Computed values

## Cu(CF3C(O)CC(CF3)O) adsorbed on Al/Cu-terminated θ-CuAl2(101)
r²SCAN+rVV10//rev-vdW-DF2 results
remark: the same calculation in rev-vdW-DF2 missed its lab check
formation energy (against Cu(s), H2O(g), CH4(g), HF(g) and H2(g)): 8.94 eV

## Ru(acac)(CO)2 adsorbed on Al/Ru-terminated RuAl(110), acac: acetylacetonate
optB88-vdW//rev-vdW-DF2 results
remark: the same calculation in rev-vdW-DF2 missed its lab check
formation energy (against Ru(s), CH4(g), H2O(g) and H2(g)): 5.98 eV